compound, system, theory, remark, ⁶⁹Ga isotropic hyperfine coupling [MHz], axial hyperfine coupling constant b of ⁶⁹Ga (with A∥ = a + 2b) [MHz]
GaN, "Sc-vacancy pair (Sc_{Ga}–Va_{N}), charge +2, spin 1/2, about Cs symmetry, nucleus: Ga with 3 N at 1.88 to 1.90 Å, 3.34 Å from the atom with the most spin, mean of 2 alike", HSE, the isotropic part lacks core polarization, 18.5, 27.7
GaP, "O-Si pair (O_{P}–Si_{Ga}), charge +1, spin 1/2, about Cs symmetry, nucleus: Ga with 3 P at 2.33 to 2.36 Å, with the most spin, mean of 2 alike", PBEsol on HSE06 geometries, this charge is never the stable one; the isotropic part lacks core polarization, 481, 47.5